{"compound": "Sr2SbBr", "space_group": "R-3m", "method": "DFT-r2SCAN", "density ρ [g/cm^3]": 4.23, "energy above the convex hull of competing phases [meV atom⁻¹]": 31}
{"compound": "tetragonal AgTmTe2", "method": "r2SCAN+rVV10", "ΔEf [eV/atom]": -1.04}
{"compound": "Pb2InSe2Br", "space_group": "P3m1", "method": "r2SCAN+rVV10", "density ρ [g/cm^3]": 6.88, "energy above the convex hull of competing phases [meV atom⁻¹]": 47, "cohesive energy Ec [eV/atom]": 3.28}
{"compound": "Li2PbSiO4", "space_group": "Pmn2_1", "method": "r2SCAN, of the electrons alone, at long wavelengths", "index of refraction (n)": 1.954, "birefringence Δn": 0.025}